When the V-Mo-Fe compound V15MoFe4 in P4/mmm is calculated with r²SCAN, the E_form is -0.06 eV atom⁻¹.
When InV4Te8 in F-43m is calculated with r²SCAN+rVV10, the E_form is -0.52 eV atom⁻¹.